{"compound": "IGZO", "space_group": "P2/m", "system": "Mg-for-Zn substitution neighboring an interstitial H atom, ordered rows of gallium and zinc, defect charge +1", "method": "r2SCAN", "remark": "such values missed their lab check, which had only other elements", "initial-state Zn 2p core-level binding energy shift relative to the pristine crystal for an atom 4.2 Å from the defect center [eV]": 0.23, "initial-state Ga 2p core-level binding energy shift relative to the pristine crystal for an atom 4.2 Å from the defect center [eV]": 0.21}